At the r²SCAN+rVV10 level, the etch step (*C)3Si• + SF4(g) → (*C)3SiF + SF3(g) (the dangling bond taking F from SF4) on 4H-SiC(0001) surface with each topmost Si atom terminated by one H atom (0.98 nm² surface cell) (remark: on the hexagonally stacked one of this polytype's two terraces) shows a zero-point correction to the activation barrier (from the adsorbed state) of -0.05 eV, a zero-point correction to the transition-state energy (relative to the separated reactants) of -0.05 eV and a zero-point correction to the adsorption energy before reaction of 0 eV.
At the LC-ωPBE-D3(BJ)/SMD//B3LYP-D4 level, the aqueous cleavage of the Al-N bond of AlCl2(H2O)-NHAl(OH)2(H2O) (a cluster model of AlN) by OH⁻ (3 further explicit waters, etchant at 1 mol/L, hydrolysis) (remark: this method missed its lab check; the metal has fewer neighbors than in many solids, so may react far more easily than its film; the metal may hold too few waters; ωB97M-V's barriers on metals are below measured ones; forms with a further bridge, which can be much lower, were left out) shows a Gibbs energy barrier at 25 °C (largest rise from the reactants or any minimum reached first) of 39.8 kJ/mol and a log10 of the Eyring rate per bond in s⁻¹ (25 °C, 1 mol/L of etchant) of 5.8.
At the RPBE on rescaled r²SCAN geometries level, an added carbon atom in amorphous Ru₇₂B₂₈ (in one cell, at the highest saddle of the easiest endless path, with nearby atoms Ru 1.92, Ru 1.96, Ru 2.01, Ru 2.03, Ru 2.05 Å away, without zero-point energy) (remark: not checked against measurements; a site's energy may be too low, if the glass itself settled; a most stable site has a host atom moved to another place, and a lower one may have been missed; for H in metallic glasses such barriers are mostly above the measured ones; a learned potential made the glass) shows an activation energy of diffusion of 1.73 eV.
At the G0W0@ωB97X-D3(BJ)//ωB97X-D3(BJ) level, gaseous SnMe3(NiPr2) (name: (diisopropylamido)trimethyltin) (remark: not checked against measurements) shows a binding energy of occupied level 2 (counted from the highest, with levels of like energy grouped) of 10.1 eV, a binding energy of occupied level 3 (counted from the highest, with levels of like energy grouped) of 10.3 eV, a binding energy of occupied level 4 (counted from the highest, with levels of like energy grouped) of 11.5 eV, a binding energy of occupied level 5 (counted from the highest, with levels of like energy grouped) of 11.9 eV, a binding energy of occupied level 6 (counted from the highest, with levels of like energy grouped) of 12.4 eV and a binding energy of occupied level 7 (counted from the highest, with levels of like energy grouped) of 12.7 eV.
According to transition-state theory on HSE06-D3(BJ)//r²SCAN+rVV10, the etch step (*Ge)2(*GeH)Ge• + CH2F2(g) → (*Ge)2(*GeH)GeF + CH2F(g) (the dangling bond taking F from CH2F2) on Ge(100)-(2×1), with one H on each dimer atom (1.28 nm² cell) (remark: this method missed its lab check on barriers; semilocal DFT tends to lower or remove radicals' barriers) has a log10 of the rate of crossing the barrier in s⁻¹ (from the gas at 1 Torr, per free site, 25 °C) of -18.4, a log10 of the rate of crossing the barrier in s⁻¹ (from the gas at 1 Torr, per free site, 250 °C) of -9.1, a log10 of the rate of crossing the barrier in s⁻¹ (from the gas at 1 Torr, per free site, 600 °C) of -3.9, a log10 of the rate constant of crossing the barrier in s⁻¹ (from the adsorbed state, 25 °C) of -11.0 and a log10 of the rate constant of crossing the barrier in s⁻¹ (from the adsorbed state, 250 °C) of -0.8.
At the DFT-r2SCAN level, GaN (wurtzite), Li content 16.7% and Ta content 16.7% of cation sites (σ = 0, monodomain, single SQS configuration, Ga₃₂Li₈Ta₈N₄₈) (remark: not checked against measurements; functionals disagree widely) shows a piezoelectric constant e33 of 0.84 C/m².
According to HISS, an O vacancy in amorphous In-Ga-Sn oxide (In:Ga:Sn = 1:1:1) (Fermi level at the conduction band minimum, against ½O2) (remark: a learned potential made the glass; not checked against measurements; some of its traps are shallow in r2SCAN, and may ionise in a larger cell) has a standard deviation over sites of the formation energy (charge 0) of 0.68 eV.
According to r²SCAN on PBEsol geometries, randomly distributed substitutional P on Al sites in Al₂Cu (I4/mcm) (6.2 defects per 100 lattice sites, i.e. 9% of the Al sublattice) has a density of states at the Fermi level of 0.28 states/(eV atom).